KI (potassium iodide), isolated sheet | r²SCAN | conduction band minimum below the vacuum level: 1.19 eV